Calculated properties

Within HSE06, Cu at the Mg position (CuMg) in tetragonal intermetallic Mg<sub>2</sub>YPt<sub>9</sub> (P4/mmm, #123) (site fraction 1/4) is found to have a density of states within about 0.4 eV of the Fermi level of 0.636 states/eV per atom.
the (110) tetragonal intermetallic Sc<sub>2</sub>Zr<sub>2</sub>Ag surface (I4/mmm, #139) (6.7 Å thick film) was studied in r2SCAN, where its work function equals 3.30 eV.
Within HSE06, the (001) orthorhombic scandium sesquisulfide surface (Fddd, #70) (10.9 Å thick film) is found to have a calculated band gap of 2.49 eV. As measured, bulk Sc2S3 (Fddd) has a band gap of 2.8 eV.
Within r2SCAN, a neutral Al vacancy in Y2ScAlN4 (I-4) (40-atom cell) is found to have a calculated widest gap near the Fermi level of 2.227 eV and a calculated gap between filled and empty levels of 0.100 eV.
The (10-10) surface of V2W (P-3m1) (11.0 Å film) was studied in HSEsol, where its density of states within about 0.2 eV of the Fermi level equals 0.787 states/eV per atom.
Within HSE06, Ca<sub>3</sub>PCl<sub>3</sub> perovskite is found to have an energy of formation of -2.14 eV per atom.
Within r2SCAN, the (110) surface of Ta4NbMo5 (P4/mmm) (9.0 Å film) is found to have a mean distance to the nearest neighbour of 2.726 Å, a distance between the film's outermost nuclei of 6.776 Å and a shortest distance between two atoms of 2.698 Å.
tetragonal intermetallic MgY<sub>2</sub>Ni (P4/mmm, #123) was studied in r2SCAN, where its density of states within about 0.4 eV of the Fermi level equals 0.698 states/eV per atom.